Compound; System; Method; Remark; Result
Si₀.₅Ge₀.₅(100) with Si–Ge dimers each carrying OH on the Si and H on the Ge, the OH alternating sides along the row; reaction Mo(CO)6 → Mo(CO)5* + CO, 1.22 nm² cell; rev-vdW-DF2//r²SCAN+rVV10; "not checked against measurements; one random arrangement of the alloy"; "reaction energy (from the separated reactants to the adsorbed products) 0.26 eV; reaction energy (from the separated reactants to the separated products) 0.48 eV; desorption energy of the gaseous product 0.21 eV"
bare W(110); "reaction Mo(NMe2)4 → Mo(NMe2)3* + NMe2* (Mo(NMe2)4 = tetrakis(dimethylamido)molybdenum) at a full inhibitor layer of butanethiol (bound by BuSH → C4H9S* + ½ H2; 6.1 per nm²), 1.48 nm² cell, gas at 10 Pa"; transition-state theory on optB88-vdW//r²SCAN+rVV10; "not checked against measurements; a surface atom is drawn up, over an unknown barrier; from a constrained structure, not a true saddle; the final products' energy is unknown; with estimated vibrations"; "log10 of the net rate per site in s⁻¹, ignoring competing reactions (150 °C) -105.1; log10 of the net rate per site in s⁻¹, ignoring competing reactions (250 °C) -86.2; log10 of the net rate per site in s⁻¹, ignoring competing reactions (350 °C) -73.4"
hydroxyl-covered (-111) face of monoclinic-phase HfO₂ with 2.3 singly coordinated and 2.3 bridging OH species per nm²; "reaction [C4H9S]* + MoO2Cl2 → Cl* + [C4H9S]MoO2Cl at a full inhibitor layer of butanethiol (bound by BuSH + OH* → C4H9S* + H2O; 3.8 per nm²), 1.31 nm² cell, gas at 10 Pa"; transition-state theory on rev-vdW-DF2//r²SCAN+rVV10; "not checked against measurements; in the adsorbed product the ligand only bridges to the surface; with estimated vibrations"; "Arrhenius activation energy of desorption of the gaseous product (400 °C) 1.20 eV; log10 of the rate constant of desorption of the gaseous product in s⁻¹ (400 °C) 9.7"
bare Mo(110); "MoO2Cl2 adsorbed on a full inhibitor layer of hexanethiol (bound by HexSH → C6H13S* + ½ H2; 5.9 per nm²), less one molecule per cell,, 1.54 nm² cell, gas at 10 Pa"; transition-state theory on optB88-vdW//r²SCAN+rVV10; "not checked against measurements; it binds more strongly between the inhibitors; the adsorbed precursor is ionized, so this holds only at about one per cell; the reference layer relaxed to a lower form; with estimated vibrations"; log10 of the equilibrium fractional coverage by the intact molecule, ignoring reactions (400 °C) -6.7
OH-terminated amorphous SiO₂ (4.1 OH nm⁻²); hydridodimethylaluminium adsorbed, 1.45 nm² cell, gas at 10 Pa; transition-state theory on ωB97M-V//r²SCAN+rVV10; "not checked against measurements; one patch of a glass that a learned potential made; the slab has a lower form"; log10 of the equilibrium fractional coverage by the intact molecule, ignoring reactions (250 °C) -2.4
bare Rh(111); "reaction Hf(NMe2)4 → Hf(NMe2)3* + NMe2* (Hf(NMe2)4 = tetrakis(dimethylamido)hafnium) at a full inhibitor layer of aniline (bound by aniline → C6H6N* + ½ H2; 3.0 per nm²), 0.99 nm² cell"; r²SCAN+rVV10; "not checked against measurements; an unconfirmed saddle; r2SCAN+rVV10's magnetism here may be an artefact; the inhibitors move aside, over an unknown barrier"; "transition-state energy (relative to the separated reactants) 0.43 eV; activation barrier (from the adsorbed state) 1.55 eV; shift of the transition-state energy by the inhibitor (inhibited less uninhibited surface, each at its best site) 3.67 eV"
bare (111) face of copper; "reaction [C6H6N]* + HfCp2Me2 → Me* + [C6H6N]Hf(C5H5)2Me (HfCp2Me2 = bis(cyclopentadienyl)dimethylhafnium) at a full inhibitor layer of aniline (bound by aniline → C6H6N* + ½ H2; 5.4 per nm²), less one molecule per cell,, 1.48 nm² cell, gas at 10 Pa"; transition-state theory on optB88-vdW//r²SCAN+rVV10; "not checked against measurements; a surface atom is drawn up, over an unknown barrier; an inhibitor lifts off the surface, over an unknown barrier; from a constrained structure, not a true saddle; with estimated vibrations"; "Arrhenius activation energy of the reaction from the adsorbed state (250 °C) 1.40 eV; log10 of the rate constant of the reaction from the adsorbed state in s⁻¹ (250 °C) -1.4; log10 of the reverse rate constant in s⁻¹ (250 °C) 5.8; log10 of the reaction probability per collision (250 °C) -13.4"
bare NiSi(010), in the setting Pnma, whose b is the shortest axis; "reaction [C4H9S]* + Ru(tmm)(CO)3 → [C4H9S]Ru(tmm)(CO)2* + CO (Ru(tmm)(CO)3 = tricarbonyl(trimethylenemethane)ruthenium) at a full inhibitor layer of butanethiol (bound by BuSH → C4H9S* + H*; 4.4 per nm²), 1.13 nm² cell"; optB88-vdW//r²SCAN+rVV10; "not checked against measurements; the slab has a lower form"; "reaction energy (from the separated reactants to the adsorbed products) 1.17 eV; reaction energy (from the separated reactants to the separated products) 1.84 eV"
model of the native oxide film on cobalt, wurtzite CoO(0001) with bridging OH at a surface density of 5.7 nm⁻²; "reaction O-H* + Ru(tmm)(CO)3 → O-Ru(CO)3(tmm·H)* (Ru(tmm)(CO)3 = tricarbonyl(trimethylenemethane)ruthenium) at a full inhibitor layer of 3-hexyne (bound by hexyne + H* → C6H11*; 2.8 per nm²), less one molecule per cell,, 1.40 nm² cell"; rev-vdW-DF2//r²SCAN+rVV10; "not checked against measurements; this method nearly closes the oxide's gap"; "transition-state energy (relative to the separated reactants) 0.80 eV; activation barrier (from the adsorbed state) 1.27 eV; shift of the transition-state energy by the inhibitor (inhibited less uninhibited surface, each at its best site) 0.35 eV; reaction energy (from the separated reactants to the adsorbed products) 0.35 eV"
(2×1)-reconstructed Si(100) with each dimer capped by one OH and one H (OH groups all on the same side of the row); "reaction O-[C3H9Si]* + Hf(NMe2)4 → O-Hf(NMe2)3* + [C3H9Si]NMe2 (Hf(NMe2)4 = tetrakis(dimethylamido)hafnium) at a full inhibitor layer of (dimethylamino)trimethylsilane (bound by SiMe3(NMe2) + H* → SiC3H9* + C2H7N; 3.4 per nm²), 1.18 nm² cell"; optB88-vdW//r²SCAN+rVV10; "not checked against measurements; from a constrained structure, not a true saddle"; "transition-state energy (relative to the separated reactants) 3.65 eV; activation barrier (from the adsorbed state) 4.45 eV"
AlN(0001), with NH2 on three in four of the top Al atoms and NH3 on the rest, carrying the product of N-H* + MoO2(acac)2 → N-MoO(OH)(acac)2*; reaction MoO(OH)(acac)2* + H2 → (MoO(OH)(acac)2·H2)* (with its H-H bond parted), 1.00 nm² cell; HSE06-D3(BJ)//r²SCAN+rVV10; "not checked against measurements; its electronic state is in doubt; the path was followed in a higher electronic state; the polar slab has an unscreened field; the precursor's own reaction is doubtful; the reference surface relaxed to a lower form"; "activation barrier (from the adsorbed state) 1.65 eV; transition-state energy (relative to the separated reactants) 1.51 eV; reaction energy (from the separated reactants to the adsorbed products) -0.17 eV"
Cu2O(100) with 5.6 bridging OH per nm² (a model of copper's native oxide), carrying the product of Mo(C6H6)2 → C12H11Mo* + H* (by C-H scission); H2 adsorbed, 1.43 nm² cell; r²SCAN+rVV10; the precursor's own reaction is doubtful; "change in the cell's dipole moment on adsorption (positive if its positive end points outward) 0.00 e Å; zero-point correction to the adsorption energy 0.07 eV; harmonic entropy of adsorption (250 °C, 1 bar) -81 J/(mol K)"
amorphous MoO3 with 4.1 OH per nm² (a model of molybdenum's native oxide), carrying the product of O-H* + MoO2(acac)2 → O-MoO2(acac)* + Hacac; reaction MoO2(acac)* + H2 → MoHO2* + Hacac, 1.46 nm² cell; HSE06-D3(BJ)//r²SCAN+rVV10; "not checked against measurements; from a constrained structure, not a true saddle; one patch of a glass that a learned potential made; the precursor's own reaction is doubtful"; "activation barrier (from the adsorbed state) 1.56 eV; transition-state energy (relative to the separated reactants) 1.45 eV"
amorphous Al₂O₃ slab terminated by 7.2 F per nm²; reaction Mo(PhEt)2 → Mo(PhEt)* + PhEt (Mo(PhEt)2 = bis(ethylbenzene)molybdenum), 2.22 nm² cell; r²SCAN+rVV10; "one patch of a glass that a learned potential made; the saddle covers only part of the step; the slab has a lower form"; "Bader charge of the reacting F atom at the transition state -0.88 e; Bader charge of the reacting Mo atom at the transition state 1.27 e"
a-Si₃N₄ surface bearing 4.3 NH₂ groups and 4.3 NH groups per nm²; reaction Ir(MeCp)(chd) → Ir(MeCp)* + chd (Ir(MeCp)(chd) = (1,3-cyclohexadiene)(methylcyclopentadienyl)iridium), 1.16 nm² cell, gas at 10 Pa; transition-state theory on HSE06-D3(BJ)//r²SCAN+rVV10; "r2SCAN+rVV10 missed its lab check on sticking probabilities; a higher saddle may lie on the way; a lower path may exist; its edge-sharing tetrahedra may be unusually reactive; one patch of a glass that a learned potential made; the saddle covers only part of the step; the slab has a lower form; with estimated vibrations"; log10 of the rate constant of the reaction from the adsorbed state in s⁻¹ (250 °C) -19.3
bare (0001) face of cobalt; tetrakis(ethylmethylamido)hafnium adsorbed, 1.47 nm² cell, gas at 10 Pa; transition-state theory on r²SCAN+rVV10; -; log10 of the equilibrium fractional coverage by the intact molecule, ignoring reactions (250 °C) 0.0
bare (0001) face of ruthenium; "reaction HfCl4 → HfCl3* + Cl* at a full inhibitor layer of CF3C2H4SH (bound by CF3C2H4SH → C3H4SF3* + ½ H2; 5.7 per nm²), 1.57 nm² cell"; rev-vdW-DF2//r²SCAN+rVV10; "not checked against measurements; an inhibitor lifts off the surface, over an unknown barrier; includes a rearrangement of the surface; the inhibitors move aside, over an unknown barrier; the top may be a constrained point on the way into the layer"; "transition-state energy (relative to the separated reactants) 3.01 eV; shift of the transition-state energy by the inhibitor (inhibited less uninhibited surface, each at its best site) 5.34 eV"
TiN (100), bare; "reaction Ru(EtCp)(NC4H4) → Ru(EtCp)* + NC4H4* (Ru(EtCp)(NC4H4) = (ethylcyclopentadienyl)(pyrrolyl)ruthenium) at a full inhibitor layer of acetylacetone (enol) (bound by Hacac → C5H7O2* + ½ H2; 3.4 per nm²), 1.78 nm² cell"; r²SCAN+rVV10; "not checked against measurements; a surface atom is drawn up, over an unknown barrier; from a constrained structure, not a true saddle; its electronic state is in doubt"; activation barrier (from the adsorbed state) 6.55 eV
OH-terminated disordered RuO₂ layer on Ru(0001) at 3.8 OH/nm², modelling native ruthenium oxide; "reaction Ru(EtCp)2 → C14H17Ru* + H* (by C-H scission; Ru(EtCp)2 = bis(ethylcyclopentadienyl)ruthenium) at a full inhibitor layer of (dimethylamino)trimethylsilane (bound by SiMe3(NMe2) + H* → SiC3H9* + C2H7N; 2.5 per nm²), 1.57 nm² cell, gas at 10 Pa"; transition-state theory on optB88-vdW//r²SCAN+rVV10; "not checked against measurements; a product has no bond to the surface, and might desorb; from a constrained structure, not a true saddle; its electronic state is in doubt; one patch of a glass that a learned potential made; the product can fall back, so it assumes a further step that takes 1 s; with estimated vibrations"; "log10 of the net rate per site in s⁻¹, ignoring competing reactions (150 °C) -30.7; log10 of the net rate per site in s⁻¹, ignoring competing reactions (250 °C) -27.6; log10 of the net rate per site in s⁻¹, ignoring competing reactions (350 °C) -25.5"